First-principles data

At the DFT (PBEsol) level, Y on the Sn site in chalcopyrite ZnSnP2 (1/8 substitution) shows an a-axis lattice constant of 5.614 angstrom, a unit-cell parameter c of 11.44 angstrom, a mean dopant–neighbour distance over the 4 closest atoms of 2.662 angstrom and a relative change in volume per atom of 1.084 %.
According to MACE-MPA-0+D3(BJ) (machine-learned potential), La on the Ba site in BaSF (C2/m) (1/8 substitution) has a substitutional energy of -0.64 eV.
At the HSE12 level, MnNi2Al3 (P4/mmm) shows a magnetic moment per atom of 0.56 μ_B/atom.
According to DFT (PBEsol), Zr3PtCu2Al3 (P-62m) has a lowest optical-branch frequency at the BZ center (negative for an imaginary mode) of 119.8 cm^-1.
At the r2SCAN+SOC level, Zr3In2Al (P4/mmm) shows a DOS within ~0.4 eV of E_F of 0.644 states/eV per atom.
At the PET-OMat-S (machine-learned potential) level, Ni3Au2CuSn6 (P-3m1) shows a lowest optical-branch frequency at the BZ center (negative for an imaginary mode) of 42.69 cm^-1.
At the DFT (r2SCAN) level, a neutral Ru-site vacancy (site 1 of 3) in Ta5NbW3Ru3 (Pm) (cell size N_atoms = 24) (remark: doubtful: the average over energy may be far from the value at the Fermi level itself, and can even change the other way) shows a DOS within ~0.4 eV of E_F of 0.439 states/eV per atom.
At the DFT (r2SCAN) level, ZrMo3S7Cl (P1) (closely spaced impurity pair) (remark: doubtful: it includes the strain energy of another functional's geometry) shows a defect pairing energy (negative when pairing is favourable) of 0.400 eV.
At the DFT (r2SCAN) level, the (001) face of BaPd4B (Pnma) (6.0 Å slab) shows a surface energy per unit area of 0.98 J/m².
At the DD-r2SCANH level, O substituting for F (next to 8 F, 1 La, 1 Na and 2 Sr) in NaSrLaF6 (P3) (5.56% O) (remark: doubtful) shows a theoretical widest band gap in the vicinity of the Fermi level of 7.591 eV.
At the r2SCAN+rVV10 level, the (100) surface of CoCrAs2 (Pmn21) (5.2 Å film) shows a magnetic moment per atom of 1.02 μ_B/atom.
At the BEEF-vdW level, a neutral Zr-on-Ti antisite (site 2 of 2) in Ti2Zr2MoC5 (R3m) (40-atom cell) shows a DOS within ~0.4 eV of E_F of 0.258 states/eV per atom.
At the evGW0@r2SCAN level, BeCd2Hg2S5 (P1) shows a theoretical bandgap energy of 1.86 eV.
According to HISS, Fe4Rh5Zn (P4/mmm) has a magnetic moment per atom of 1.90 μ_B/atom.
At the DFT (PBEsol) level, the (110) face of HfPdCuIn (F-43m) (13.6 Å slab) shows a surface energy per unit area of 1.69 J/m².
At the r2SCAN+SOC level, the (110) face of Sr2MgAu (P4/mmm) (10.8 Å slab) shows a DOS within ~0.2 eV of E_F of 0.766 states/eV per atom.